{"compound": "In3Ga3As4Sb2", "space_group": "P3m1", "method": "PBEsol+D3", "remark": "doubtful", "computed energy gap between occupied and unoccupied states [eV]": 0.054}
{"compound": "Nb4As3P", "space_group": "C2", "system": "W replacing Nb (W_Nb) (site 1 of 3), 1 in 16", "method": "SCAN", "computed energy gap between occupied and unoccupied states [eV]": 0.000}
{"compound": "Pb2SSe", "space_group": "P4mm", "system": "Sn replacing Pb (Sn_Pb) (next to 2 S and 4 Se), 1 in 16", "method": "rev-vdW-DF2", "computed energy gap between occupied and unoccupied states [eV]": 0.051}
{"compound": "Ge2As2Te5", "space_group": "P-3m1", "system": "Ga substituting for Ge, 1 in 8", "method": "r²SCAN+rVV10", "computed energy gap between occupied and unoccupied states [eV]": 0.000}
{"compound": "La2Ti2O7", "space_group": "Cmc21", "system": "neutral F interstitial, 44-atom cell", "method": "PBE0", "computed energy gap between occupied and unoccupied states [eV]": 3.162, "total magnetic moment per cell [μ_B]": 1, "largest local spin magnetic moment μ_spin [μ_B]": 0.556}
{"compound": "BiSb3Se3Te3", "space_group": "Cm", "system": "Cl replacing Se (Cl_Se) (next to 6 Sb), 1 in 9", "method": "HSEsol", "computed energy gap between occupied and unoccupied states [eV]": 0.000}
{"compound": "PbGeO3", "space_group": "C2/m", "system": "neutral O vacancy (next to 2 Ge), 30-atom cell", "method": "HSE06", "computed energy gap between occupied and unoccupied states [eV]": 0.819}
{"compound": "SbTe", "space_group": "P-3m1", "system": "As substituting for Sb (site 1 of 3), 4.17% As", "method": "vdW-DF-C09", "computed energy gap between occupied and unoccupied states [eV]": 0.000}
{"compound": "SnGeSb2Te5", "space_group": "Cm", "system": "As replacing Te (As_Te) (site 2 of 5), 1 in 20", "method": "PBE", "computed energy gap between occupied and unoccupied states [eV]": 0.000}
{"compound": "Ge2SiN4", "space_group": "R3m", "system": "neutral vacancy on the Ge sublattice (V_Ge) (6-fold site), 28-atom cell", "method": "PBE", "computed energy gap between occupied and unoccupied states [eV]": 0.000}
{"compound": "Hf2S3Se", "space_group": "P3m1", "system": "Sb substituting for S (site 1 of 3), 1 in 12", "method": "r²SCAN+rVV10", "computed energy gap between occupied and unoccupied states [eV]": 0.000}
{"compound": "In4GaP5", "space_group": "Cm", "system": "neutral In-on-P antisite (site 1 of 5), 30-atom cell", "method": "PBE+D3(BJ)", "computed energy gap between occupied and unoccupied states [eV]": 0.000}
{"compound": "Ba2ZnTeO6", "space_group": "Fm-3m", "method": "PBE", "computed energy gap between occupied and unoccupied states [eV]": 0.775}
{"compound": "MgZn4O5", "space_group": "Imm2", "system": "Fe replacing Zn (Fe_Zn) (site 1 of 2), 25% Fe", "method": "PBEsol", "remark": "doubtful: the moment doesn't fit the electron count, so bands are partly filled on this k-mesh", "computed energy gap between occupied and unoccupied states [eV]": 0.000}
{"compound": "InGaAl2Sb4", "space_group": "P-4m2", "system": "Ge replacing Sb (Ge_Sb) (next to 2 Al and 2 In), 12.5% Ge", "method": "PBE+rVV10L", "computed energy gap between occupied and unoccupied states [eV]": 0.000}
{"compound": "C", "system": "substitutional Si (Si_C) in a sheet, 1 in 32", "method": "HSE06", "computed energy gap between occupied and unoccupied states [eV]": 0.163}
{"compound": "Sc3AlN4", "space_group": "P4/mmm", "system": "neutral vacancy on the N sublattice (V_N) (next to 6 Sc), 32-atom cell", "method": "r2SCAN", "computed energy gap between occupied and unoccupied states [eV]": 0.000}
{"compound": "RuPdSi2", "space_group": "Pmn21", "system": "Zn replacing Ru (Zn_Ru), 12.5% Zn", "method": "HSEsol", "computed energy gap between occupied and unoccupied states [eV]": 0.122}
{"compound": "MgCdS2", "space_group": "P4/mmm", "system": "I replacing S (I_S) (next to 2 Cd and 4 Mg), 1 in 16", "method": "PBEsol", "computed energy gap between occupied and unoccupied states [eV]": 0.000}
{"compound": "Ge2SSe", "space_group": "P21/m", "system": "Al replacing Ge (Al_Ge) (next to 2 S and 1 Se), 1 in 16", "method": "HSE06@PBE", "computed energy gap between occupied and unoccupied states [eV]": 0.647, "total magnetic moment per cell [μ_B]": 0.999, "largest local spin magnetic moment μ_spin [μ_B]": 0.145}
{"compound": "In2GaN3", "space_group": "P3m1", "system": "Mg substituting for In (site 2 of 2), 25% Mg", "method": "PBEsol", "remark": "doubtful: the moment doesn't fit the electron count, so bands are partly filled on this k-mesh", "computed energy gap between occupied and unoccupied states [eV]": 0.000}
{"compound": "Sc6InN7", "space_group": "R-3m", "method": "LDA", "computed energy gap between occupied and unoccupied states [eV]": 0.148}
{"compound": "Sn2S3Se", "space_group": "P3m1", "system": "Bi substituting for Se, 1 in 4", "method": "r2SCAN", "computed energy gap between occupied and unoccupied states [eV]": 0.000}
{"compound": "SnCSi14", "space_group": "P-42m", "system": "neutral vacancy on the Si sublattice (V_Si) (site 5 of 5), 32-atom cell", "method": "LDA", "computed energy gap between occupied and unoccupied states [eV]": 0.053}